Simulation summary

| compound | symmetry | system | method | remark | result |
|---|---|---|---|---|---|
| BaPd2Al9 | P6/mmm | Al_Pd^{×} center, relative to the pure elements, supercell of 24 atoms | MS2 | doubtful: it includes the strain energy of another functional's geometry | formation energy 3.35 eV |
| CaPb4TeSe4 | I4/m | - | PET-OMat-S (machine-learned potential) | - | bulk modulus 44 GPa |
| YZr3 | P63/mmc | (10-10) facet, 11.4 Å thick | SevenNet-l3i5 (machine-learned potential) | - | surface energy 0.73 J/m² |
| Co3PdNi3 | I4mm | (100) facet, 6.3 Å thick | DFT-r2SCAN | - | mean distance to the nearest neighbour 2.382 Å; distance between the film's outermost nuclei 5.546 Å; shortest distance between two atoms 2.291 Å |
| Mg2LaAs2 | - | slab model of the (10-11) surface, film thickness ~10 Å, plane indexed on the ordered lattice, Sb replacing the outermost As atoms | DFT-HSE06 | - | calculated band gap 0.00 eV |
| Ca3Pd2Sn3 | C2/m | (010) facet, 4.6 Å thick | DFT-PBEsol | - | calculated band gap 0.00 eV |
| SrCa2Zn5Ga4 | C2 | - | DFT-r2SCAN | - | bulk modulus 60 GPa |
| FeIr2Ni | I-4m2 | - | DFT (LDA) | - | density of states within about 0.2 eV of the Fermi level 1.349 states/eV per atom; mean Fermi velocity 2.679 10⁵ m/s; spin polarisation near the Fermi level -20.61 %; largest spin moment on one atom 2.154 μB |
| La2AgCu3As4 | P-4m2 | neutral O interstitial, 30-atom cell, from the pure elements | SOGGA | doubtful: it includes the strain energy of another functional's geometry | formation energy -2.23 eV |
| Sr2TeBr2 | R-3m | neutral Br-on-Te antisite, 35-atom cell, from the pure elements | MACE-MPA-0+D3(BJ) (machine-learned potential) | - | formation energy -0.21 eV |
| PdCu6 | R-3m | - | r2SCAN+rVV10 | - | density of states within about 0.4 eV of the Fermi level 0.288 states/eV per atom |
| Be12Pd | I4/mmm | Ni_Pd center, 1 out of 4 | DFT-r2SCAN | - | substitution energy 0.85 eV |
| ordered GeS0.25Se0.75 | Cmc21 | freestanding sheet, 1-layer | DFT (LDA) | - | ionization potential 4.85 eV |
| ordered Ge0.5Si0.5O2 | Cmmm | (010) facet, 6.1 Å thick | DFT (LDA) | - | surface energy 1.15 J/m² |
| Hf2ZrTaS8 | P2/m | V_S^{×} center (site 4 of 4), relative to the pure elements, supercell of 24 atoms | rVV10 | - | formation energy 3.35 eV |
| Mg2Y | I41/amd | - | MEAM (force field) | without LO-TO splitting | highest zone-center phonon frequency 208 cm⁻¹ |